DFT results

According to DFT (PBEsol), Pt2CaAs [I-42d] has a density of states within about 0.2 eV of the Fermi level of 0.435 states/eV per atom. At the DFT (r2SCAN) level, corundum-type Ti2O3 [R-3c] ([1-100] axis strained uniaxially by +3%) shows a density of states within about 0.2 eV of the Fermi level of 0.347 states/eV per atom, an energy relative to the unstrained cell of 6.298 meV/atom and a uniaxial stress, positive in tension of 6.979 GPa. According to DFT (PBEsol), Pd6LaAs [P4/mmm] has a density of states within about 0.2 eV of the Fermi level of 0.429 states/eV per atom, a shear modulus (Hill average) of 32.80 GPa, a Young's modulus (Hill average) of 91.65 GPa, an elastic constant C11 of 173.5 GPa, an elastic constant C12 of 124.8 GPa and an elastic constant C13 of 140.7 GPa. According to DFT (PBEsol), Co2Si3 [P-3m1] (at the lattice parameters of Co2Al3) has a density of states within about 0.2 eV of the Fermi level of 0.377 states/eV per atom. According to DFT-LDA, CuYO3 [Pm-3m] has a density of states within about 0.2 eV of the Fermi level of 0.196 states/eV per atom. According to DFT-LDA, ordered Hf0.5Zr0.5S0.5Te0.5Se [Pm] (under biaxial strain of -1.5% in the (100) plane) has a density of states within about 0.2 eV of the Fermi level of 0.155 states/eV per atom. According to BEEF-vdW, Sn2Sc6C [P-3m1] (remark: doubtful: the average over energy may be far from the value at the Fermi level itself, and can even change the other way) has a density of states within about 0.2 eV of the Fermi level of 1.299 states/eV per atom. At the r²SCAN-L level, L10 NiFe (+2.4% [001] uniaxial strain, lateral dimensions fixed) shows a density of states within about 0.2 eV of the Fermi level of 0.611 states/eV per atom, a mean Fermi velocity of 4.800 10⁵ m/s, a spin polarisation near the Fermi level of -50.88 %, a largest spin moment on one atom of 2.742 μB, an energy relative to the unstrained cell of 4.759 meV/atom and a uniaxial stress, positive in tension of 6.579 GPa. Measurements on unstrained Fe0.5Ni0.5 (alloy, Fm-3m) find an ordered moment of 2.6 μB (for Fe, neutron diffraction and magnetometry). At the optB86b-vdW level, Si4Se5O [C2/m] shows a density of states within about 0.2 eV of the Fermi level of 0.331 states/eV per atom. According to MN15-L, Nb3Si2 [P4/mbm] (under biaxial strain of -3% in the (110) plane) has a density of states within about 0.2 eV of the Fermi level of 0.659 states/eV per atom. At the vdW-DF-C09 level, Ta7Co [Im-3m] shows a density of states within about 0.2 eV of the Fermi level of 1.061 states/eV per atom. At the DFT-LDA level, Pu [Fddd] (+2.4% biaxial strain in the (010) plane) shows a density of states within about 0.2 eV of the Fermi level of 2.160 states/eV per atom and a mean Fermi velocity of 2.405 10⁵ m/s. At the vdW-DF2 level, Cr4GdC4 [I4/m] shows a density of states within about 0.2 eV of the Fermi level of 0.861 states/eV per atom, a spin polarisation near the Fermi level of -3.44 % and a largest spin moment on one atom of 6.703 μB. At the OFR2 level, Pb2PtLaSi [I4mm] ([110] axis strained uniaxially by -1.2%) shows a density of states within about 0.2 eV of the Fermi level of 0.311 states/eV per atom. According to DFT (PBEsol), Nb3TiHf2C2 [P3m1] has a density of states within about 0.2 eV of the Fermi level of 0.997 states/eV per atom. According to DFT (r2SCAN), Ag3Au [Pmm2] (remark: doubtful) has a density of states within about 0.2 eV of the Fermi level of 0.294 states/eV per atom and a mean Fermi velocity of 11.40 10⁵ m/s. At the OFR2 level, IrY4Te3 [Cmmm] shows a density of states within about 0.2 eV of the Fermi level of 0.701 states/eV per atom. At the rVV10 level, CdI2-type TiTe2 shows a density of states within about 0.2 eV of the Fermi level of 0.520 states/eV per atom and a mean Fermi velocity of 3.741 10⁵ m/s. At the DFT (r2SCAN) level, NbVCN [C2/m] (at a pressure of 6 GPa) shows a density of states within about 0.2 eV of the Fermi level of 0.353 states/eV per atom. According to DFT (PBEsol), Rh3Ta [P63/mmc] has a density of states within about 0.2 eV of the Fermi level of 0.646 states/eV per atom, a shear modulus (Hill average) of 151.0 GPa, a Young's modulus (Hill average) of 386.5 GPa, an elastic constant C11 of 504.7 GPa, an elastic constant C12 of 185.9 GPa and an elastic constant C13 of 174.8 GPa. At the DFT (PBEsol) level, Cr3Hf4 [I4/mmm] shows a density of states within about 0.2 eV of the Fermi level of 1.322 states/eV per atom, a spin polarisation near the Fermi level of -9.15 % and a largest spin moment on one atom of 1.226 μB. According to r²SCAN-L, RuCo [R-3m] (at a pressure of 9 GPa) has a density of states within about 0.2 eV of the Fermi level of 1.374 states/eV per atom and a mean Fermi velocity of 4.025 10⁵ m/s. At the DFT (r2SCAN) level, Sb2RuTiO6 [C2/m] shows a density of states within about 0.2 eV of the Fermi level of 0.165 states/eV per atom. At the DFT (PBEsol) level, Ga3Co2V3 [P-62m] shows a density of states within about 0.2 eV of the Fermi level of 0.824 states/eV per atom. At the DFT (PBEsol) level, ordered RhPdSb0.5As0.5 [P4mm] shows a density of states within about 0.2 eV of the Fermi level of 0.156 states/eV per atom. At the DFT (r2SCAN) level, ordered Cd0.25Hg0.5Zn0.25O [Cmmm] shows a density of states within about 0.2 eV of the Fermi level of 0.141 states/eV per atom. According to r²SCAN+D3(BJ), ordered SbGaS0.5Se2.5 [P-3m1] has a density of states within about 0.2 eV of the Fermi level of 0.135 states/eV per atom. At the DFT (r2SCAN) level, CrSrS2 [P4/nmm] shows a density of states within about 0.2 eV of the Fermi level of 0.140 states/eV per atom, a spin polarisation near the Fermi level of 99.29 % and a largest spin moment on one atom of 3.644 μB. According to DFT (PBEsol), Ni3Pd2GeSi3 [Amm2] (under +2.4% shear between [010] and [100]) (remark: doubtful) has a density of states within about 0.2 eV of the Fermi level of 0.334 states/eV per atom. At the TPSS level, CuPt3Ge6 [R-3m] shows a density of states within about 0.2 eV of the Fermi level of 0.337 states/eV per atom. At the DFT-LDA level, Pd3PtNb2 [Pmm2] shows a density of states within about 0.2 eV of the Fermi level of 0.628 states/eV per atom. At the rVV10 level, VHf2S2Se4 [P-3m1] shows a density of states within about 0.2 eV of the Fermi level of 0.260 states/eV per atom, a spin polarisation near the Fermi level of 77.12 %, a shear modulus (Hill average) of 22.58 GPa, a Young's modulus (Hill average) of 56.68 GPa, an elastic constant C11 of 111.2 GPa and an elastic constant C12 of 31.50 GPa.